Calculated properties

## AlTaO4 in Cmmm, +5.4% shear strain between [100] and [001]
PET-OMAD-S (machine-learned potential) results
remark: without LO-TO splitting
maximum zone-center phonon frequency (no LO-TO splitting): 834 cm⁻¹

## LaAuO2 (lanthanum gold oxide) in P-6m2, hexagonal
SevenNet-0 (machine-learned potential) results
remark: doubtful: it relaxed to a cell whose proportions differ from the given one's by over 8%
E_form: -1.78 eV per atom

## AgLiN2O4 in Cm, monoclinic
SevenNet-l3i5+D3(BJ) (machine-learned potential) results
lowest optical-branch frequency at the BZ center (negative for an imaginary mode): 22.59 cm⁻¹

## TaNbO5 (tantalum niobium oxide) in P21/m, monoclinic, 4 GPa
DFT (PBE) results
calculated bandgap energy: 2.07 eV

## cubic perovskite CaCsF3 in Pm-3m, cubic
PET-OMat-S (machine-learned potential) results
V/N: 19.2 A^3/atom

## HfSiO4 in Cmmm, orthorhombic
DFT (PBEsol) results
unit-cell parameter a: 6.329 angstrom
lattice parameter b: 6.501 angstrom
c-axis lattice parameter: 2.945 angstrom
D_calc: 7.414 g/cm3
mean nearest-neighbour distance: 1.848 angstrom
d_min(Si–first shell): 1.768 angstrom
expt.: HfSiO4 (tetragonal, I41/amd): density = 7 g/cm³ (298 K)

## SnGe6C in Pm, monoclinic
DFT (PBE) results
D_calc: 5.299 g/cm3
mean nearest-neighbour distance: 2.294 angstrom
unit-cell parameter a: 6.851 angstrom
lattice parameter b: 3.946 angstrom
c-axis lattice parameter: 6.979 angstrom
cell angle beta (conventional cell): 109.8 deg

## GeIn2S2Te2 in I-4m2, on the lattice of GeSc2S2Te2
DFT (PBEsol) results
density of electronic states g(E) within roughly 0.2 eV on either side of the Fermi level: 0.269 states/eV per atom

## Nb2CN in P4/mmm, tetragonal
PET-OMat-S (machine-learned potential) results
energy relative to the R-3m ordering: 52.06 meV per atom

## NiAgCu2 in P2, +1.5% biaxial strain in the (001) plane
DFT (PBEsol) results
density of electronic states g(E) within roughly 0.2 eV on either side of the Fermi level: 0.530 states/eV per atom
strain energy per atom: 5.111 meV per atom
average in-plane stress (tensile positive): 4.194 GPa

## Sr2ZrGeO6 in Pmm2
DFT-LDA results
remark: doubtful: it includes the strain energy of another functional's geometry
E_form: -3.14 eV per atom

## H12CrN4Cl2I in C2/m
PET-OMat-S (machine-learned potential) results
V/N: 14.0 A^3/atom